DFT results

orthorhombic Lu2 O5 Ti1 (Cmcm) by r²SCAN (on a learned potential's structures, which DFT didn't relax again where its forces were small, with any size correction from that potential's own relaxations) (remark: here with no correction for the supercell's size) → migration barrier for interstitial H along the easiest path 0.55 eV
CaMg7O8 (Fmmm), ion: H, by: interstitial, directions: 1 by r²SCAN (on a learned potential's structures, which DFT didn't relax again where its forces were small, with any size correction from that potential's own relaxations) → migration barrier for interstitial H along the easiest path 0.2 eV
hexagonal Al1 In1 O3 (P6_3/mmc), ion: H, by: interstitial, directions: 1 by r²SCAN (on a learned potential's structures, which DFT didn't relax again where its forces were small, with any size correction from that potential's own relaxations) → migration barrier for interstitial H along the easiest path 0.39 eV
CdI2-type manganese dioxide, ion: H, by: interstitial, directions: 1 by r²SCAN+U (on a learned potential's structures, which DFT didn't relax again where its forces were small, with any size correction from that potential's own relaxations) (remark: here with no correction for the supercell's size) → migration barrier for interstitial H along the easiest path 0.06 eV